Calculated properties

HSE06 gives a defect pair of scandium at the gallium position and carbon at the nitrogen position in wurtzite GaN a charge-state transition level (3+/0) referenced to the VBM of 0.22 eV, a charge-state transition level (3+/0) under the CBM of 2.98 eV, a charge-state transition level (0/-) referenced to the VBM of 1.42 eV and a charge-state transition level (0/-) under the CBM of 1.78 eV.
r2SCAN gives the (0001) facet of YAl2Si2 in P-3m1 (top layer Al, then Si) a surface energy σ of 0.88 J m-2.